Calculated properties

| Crystal | Space group | Case | Theory | Remark | Mean electron mass [m_e] |
|---|---|---|---|---|---|
| Al2SnGeO7 | Cm | - | DFT-PBEsol | - | 0.34 |
| MoMnF5 | C2/c | - | DFT-PBEsol | - | 1.58 |
| AgAu3Al4O8 | R-3m | - | DFT-HSE06 | - | 0.66 |
| Cs2PtF6 | Fm-3m | - | DFT-PBEsol | - | 2.55 |
| C16H22Br6F2Sb2Sn | P-1 | - | optB86b-vdW | doubtful | 2.13 |
| CSe2 | Pbcn | - | GLLB-SC | doubtful | 1.46 |
| Sc2S2Se | R3m | - | r²SCAN+D3(BJ) | - | 0.65 |
| Ag2HfSeO6 | Fm-3m | on the lattice of Ag2HfTeO6 | mBJ | - | 0.48 |
| Pb3Be3S2Se4 | Cm | +0.75% uniaxial strain along [010] | DFT-PBEsol | doubtful | 0.76 |
| GaSe2 | P1 | under uniaxial strain of +2.4% in the [100] direction | SCAN | - | 0.24 |
| C4H9PO4S | Pc | - | r²SCAN+rVV10 | - | 2.92 |
| C2H6Cl5SeTa | Cmc21 | +2% biaxial strain in (001), no Poisson relaxation | r²SCAN+D3(BJ) | doubtful | 5.50 |
| C10H10O4S2 | P-1 | - | r²SCAN+rVV10 | - | 1.69 |
| Ga2SeS | P2/m | under uniaxial strain of +0.5% in the [010] direction | DFT-PBEsol | - | 0.35 |
| C4H6N2Se3 | P21/c | on the lattice of C4H6N2S3 | HSE12 | - | 1.95 |
| K2SnF6 | Fm-3m | fixed Tl2SnF6 cell | DFT-r2SCAN | - | 0.71 |
| CH7N7O4 | Pc | biaxially strained by -3% in the (001) plane | r²SCAN+D3(BJ) | doubtful | 5.74 |
| 2H-SnS2 | P-3m1 | +3.6% shear strain between [1-100] and [11-20] | rev-vdW-DF2 | - | 0.39 |
| MgHgZnS3 | Imm2 | - | DFT (LDA) | - | 0.15 |
| C26H34N4 | P-1 | at 3 GPa | rVV10 | doubtful: the cell isn't fully relaxed | 1.61 |
| PbIn2SnO6 | R-3 | - | HLE17 | - | 0.33 |
| Ba2SiO4 | P21/m | - | DFT-r2SCAN | - | 0.47 |
| In2Al3AsP4 | R3m | - | DFT-HSE06 | - | 0.34 |
| C18H12 | C2/c | under 0.5 GPa | r²SCAN+D3(BJ) | - | 1.16 |
| C16H11ClO | P1 | +1.5% uniaxial strain along [010] | r²SCAN+rVV10 | doubtful | 5.51 |
| Zr2TiS6 | P-31c | - | optB88-vdW | - | 0.65 |
| ZrSi3C4 | Amm2 | - | DFT (LDA) | - | 0.46 |
| YLu2TaO7 | Cmcm | +2.25% biaxial strain in the (001) plane | DFT-r2SCAN | - | 1.15 |
| ScPO4 | P6222 | on the lattice of AlPO4 | TASK | - | 2.00 |
| Se3Te2 | Cc | +3.6% biaxial strain in (001), no Poisson relaxation | rev-vdW-DF2 | - | 0.44 |
| MgBeHg4S6 | Cm | - | DFT-PBEsol | - | 0.11 |
| LaLuO3 | P3m1 | - | DFT-r2SCAN | - | 1.15 |